Simulation summary

GeSn₂C₂ (Imm2) was studied in rev-vdW-DF2, where its heat of formation equals 0.87 eV/atom.